Calculated properties

## surface dissociation step Al(CH3)Cl* + * → Al(CH3)* + Cl* on Al/Ru-terminated RuAl(110)
optB88-vdW//rev-vdW-DF2 results
remark: the same calculation in rev-vdW-DF2 missed its lab check
barrier height from the adsorbed reactant to the transition state: 0.09 eV

## beta-Si3N4, C_N-H_i complex, on the N site with 3 Si neighbours at a mean 1.73 Å, net spin 0 μB at charge +2 and 1 μB at charge +1, in a metastable form at charge +1
r²SCAN results
remark: one charge is never the lowest (negative U); the pair isn't bound at some charges; one charge would lose its carrier to a band; such barriers missed their lab check, and real ones can be far lower
classical thermal barrier for electron capture from the 1D configuration-coordinate model, starting charge state +2: 2.06 eV
classical hole capture barrier at charge +1 from the configuration coordinate diagram: 0.77 eV

## interstitial-type F defect near the boundary of non-crystalline Al2O3 on non-crystalline InGaZn4O7, 7.0 Å into the amorphous InGaZn4O7 from interface 1, bonded to 1 In + 1 Zn at charge +1, bonded to 1 In + 1 Zn at charge -1
TASK results
remark: one site in one model; involves a charge at which the stack's own anions bond to each other; the same calculation in HSE06 missed its lab check
effective U for charge state 0: -0.17 eV

## the reaction SiCH3* → CH3* + Si* on Si-terminated NiSi2(111) precovered with 5.2 CH3 per nm², 1.15 nm² cell
rev-vdW-DF2 results
r(C···Si) of the scissile bond in the transition structure: 2.26 angstrom
modulus of the imaginary harmonic frequency of the transition structure on a rigid slab: 289 cm-1
net QTAIM charge on the adsorbate in the transition state: -0.10 e
zero-point vibrational energy correction to the forward reaction barrier: -0.06 eV

## the aqueous cleavage of the Si-O bond of Si(CH3)2(OH)-OSiH3 (a cluster model of a low-k organosilicate) by HF with H3O⁺, 3 further explicit waters, etchant at 1 mol/L, its parts already together, direct path with no adduct
LC-ωPBE-D3(BJ)/SMD//B3LYP-D4 results
remark: this method missed its lab check
transition-state free energy at 25 °C for silicon–fluorine bond formation, silicon–oxygen bond cleavage and 2 hydrogen transfers, referenced to infinitely separated reactants: 84.9 kJ mol⁻¹

## CH2CHCHCH2(a) → CH2CHCHCH(a) + H(a) on the Rh(100) facet
RPBE//rev-vdW-DF2 results
remark: not checked against measurements
reaction energy relative to isolated adsorbed species, without coadsorbate interactions: 0.16 eV

## amorphous phase of In-Ga-Zn-O with 3:2:1 cation stoichiometry, In atom (bonded to 6 O; 3.54 Å from the defect) at an O vacancy holding one H (charge -1; as H on metal; the missing O was bonded to 1 In, 1 Ga and 1 Zn; nearest metals In at 1.9 Å, Ga at 2.0 Å, Zn at 2.4 Å, In at 2.5 Å and Ga at 3.0 Å)
r²SCAN results
remark: such values missed their lab check, which had only other elements; a learned potential made the glass; it may ionize in a larger cell; metals trap two of the electrons, and in HSE06 such forms are almost never as stable as charge +1; includes a lasting rearrangement of the glass
C_Q(¹¹⁵In): -108 MHz
η (EFG): 0.53

## unmodified TiN (100) surface, ordered monolayer of C6H6O (R-OH → RO* + ½ H2, R = phenyl), 4.48 molecules per nm², 2 per cell
rev-vdW-DF2 results
remark: this kind of calculation missed its lab check
coating thickness t (highest atom of the surface before coating to highest atom of the monolayer, H ignored): 5.6 angstrom

## metal-insulator-metal stack (monoclinic HfO2(001), Ti3AlC(001) electrodes), Hf atom (bonded to 6 O at 2.04 to 2.47 Å and 1 H at 2.05 Å; bonded to the added H; 2.9 Å into the monoclinic HfO2(001) from the electrode's outer plane) at interstitial H (1.8 Å into the monoclinic HfO2(001) from the electrode's outer plane) in a stack
r²SCAN ΔSCF results
remark: atoms' shifts narrowly missed their lab check; one small model of the interface; the stack's own moments are left out; without the defect, a final state screened by an electron from the metal, up to 1 eV under the poorly screened one; a final state screened by an electron from the metal, up to 1 eV under the poorly screened one; the frozen core made Hf's shifts 21% too large in test molecules
defect-induced shift in the Hf 4f binding energy of the same atom: -0.01 eV

## MoSi2 (I4/mmm), interstitial Be
RPBE on r²SCAN geometries results
remark: not checked against measurements; may not be converged with the cell's size
E_sol(Be) vs. bulk Be: 1.95 eV

## gaseous SiCl3(NHMe), name: trichloro(methylamino)silane
G0W0@ωB97X-D3(BJ)//ωB97X-D3(BJ) results
remark: not checked against measurements
ionization energy of occupied level 11, counted from the highest, degenerate levels grouped: 22.6 eV
ionization energy of occupied level 12, counted from the highest, degenerate levels grouped: 25.3 eV
ionization energy of occupied level 13, counted from the highest, degenerate levels grouped: 26.3 eV
ionization energy of occupied level 14, counted from the highest, degenerate levels grouped: 28.2 eV

## the aqueous conversion of [Pb(CH2N5)2(H2O)3] (roughly square pyramidal, singlet, ligand bound by 2 ring N) to [Pb(CH2N5)(CH3N5)(OH)] (trigonal pyramidal, singlet, ligand bound by 2 ring N, protonated at ring N), balanced by liquid water; ligand, in any protonation state: 5-aminotetrazolate
ωB97M-V/SMD//B3LYP-D4 with no outer waters results
remark: not checked against measurements
ΔG° at 25 °C: -4.2 kJ mol⁻¹

## polar orthorhombic HfO2 (space group Pca2_1) with 3.12% of the cations replaced by Y and 3.12% by V, stress-free, one quasi-random Hf30YVO64 cell, single domain, axis 1 the long one and 3 along the polarization as counted from fluorite
r²SCAN results
remark: not checked against measurements
C44: 88 GPa
C55: 75 GPa
C66: 119 GPa

## amorphous phase of In-Ga-Zn-O with 3:1:1 cation stoichiometry, O atom (neighbours Ga at 1.82 Å (which has 4 O), In at 2.11 Å (6 O), In at 2.19 Å (5 O)), defect-free, quenched sample 7, 1 eV broadening, energy scale calibrated to ZnO's measured peak
LAK with a full core hole on r²SCAN geometries results
remark: such values missed their lab check; a learned potential made the glass
O K-edge XANES onset energy at σ = 0.25 Mb: 532.21 eV
intensity-weighted mean energy of the O K-edge absorption (528–548 eV): 538.37 eV
location of the 1st of 2 maxima in the O K-edge absorption cross-section: 534.1 eV
energy position of oxygen K-edge XANES peak 2 of 2: 544.9 eV

## Ge(100)-(2×1) with 0.5 ML OH and 0.5 ML H (one of each on every dimer, OH all on one side of the row), band of the bend of OH bonded to Ge (the higher in wavenumber of 2 such; one mode per cell) at the reacting site after the step O-H* + Hf(NEtMe)4 → O-Hf(NEtMe)3* + HNEtMe, 1.3 nm² cell
rev-vdW-DF2 results
remark: the product may have lower forms
wave number (harmonic): 1060 cm-1

## α-cristobalite SiO2(101) surface with 4.9 single silanol groups per nm², band of the bend of CH bonded to two C and Hf (the 3rd highest in wavenumber of 4 such; 6 modes per cell) at the reacting site after the step O-H* + Hf(MeCp)2Me(OMe) → O-Hf(MeCp)2Me* + MeOH, 1.6 nm² cell
rev-vdW-DF2 results
remark: such values missed their lab check in r2SCAN+rVV10; the product may have lower forms
intensity-weighted mean harmonic frequency: 855 cm-1